{"compound": "CH₂NCCH(ads) on Ru(101̄1)", "method": "RPBE//rev-vdW-DF2", "remark": "the same calculation in rev-vdW-DF2 missed its lab check on binding energies", "adsorption Gibbs free energy ΔG_ads(T, p) at T = 200 °C and p = 10 Pa, harmonic approximation [eV]": -1.76, "adsorption Gibbs free energy ΔG_ads(T, p) at T = 300 °C and p = 10 Pa, harmonic approximation [eV]": -1.46, "adsorption Gibbs free energy ΔG_ads(T, p) at T = 400 °C and p = 10 Pa, harmonic approximation [eV]": -1.15}